Simulation summary

dimerized Si(100)-(2×1) surface saturated with one H atom per dimer atom, reaction Si-H* + Ru(chd)(CO)3 → Si-Ru(CO)3(chd·H)* (Ru(chd)(CO)3 = tricarbonyl(1,3-cyclohexadiene)ruthenium), 1.18 nm² supercell by optB88-vdW//r²SCAN+rVV10 (remark: r2SCAN+rVV10 missed its lab check on barriers; the saddle may be that of another motion) → transition-state energy relative to the adsorbed state 1.13 eV, TS energy relative to separated reactants 0.49 eV
α-cristobalite SiO2(101) with 4.9 single silanols per nm², reaction O-SiMe3* + WF6 → O-WF5* + SiMe3F (inhibitor's displacement; following O-H* + SiMe3(NMe2) → O-SiMe3* + HNMe2; the grafted Si is bonded to one O of the surface), 1.63 nm² cell by rev-vdW-DF2//r²SCAN+rVV10 (remark: not checked against measurements; a higher saddle may lie on the way) → forward reaction barrier from the adsorbed state 1.98 eV, transition state energy with respect to the isolated reactants 1.68 eV, backward barrier from the adsorbed products 2.29 eV, max(E_j − E_i) over all states i and later states j of the reaction path, including the desorbed state 1.98 eV
clean Si(001)-2×1, reaction SiH2Cl2(g) → SiHCl2* + H* (dissociative adsorption) at neighbouring atoms of two dimers in one row (bare Ge and bare Ge), 2.36 nm² cell by RPBE//r²SCAN+rVV10 (remark: r2SCAN+rVV10 missed its lab check on barriers; a state with two lone dangling bonds may have a lower, spin-polarized form) → forward reaction barrier from the adsorbed state 0.51 eV, transition state energy with respect to the isolated reactants 0.70 eV, backward reaction barrier 1.26 eV, E_a,overall (largest energy increase from any state to a later one) 0.70 eV
otherwise H-covered Ge(001) with a (2×1) reconstruction, reaction CH3* + H* → CH4(g) (recombinative desorption) at the two atoms of one dimer (Ge-CH3 and Ge-H), 2.56 nm² surface cell by rev-vdW-DF2//r²SCAN+rVV10 (remark: r2SCAN+rVV10 missed its lab check on barriers) → activation energy 2.14 eV, backward barrier from the adsorbed products 1.62 eV